DFT results

rhombohedral NaSn2As2 in No. 166, +2.4% uniaxial strain along [1-100] | PW91 | average DOS within approximately ±0.2 eV of the Fermi level: 0.282 states/eV per atom | strain-induced change in total energy: 1.504 meV per atom | σ (uniaxial, tension positive): 0.857 GPa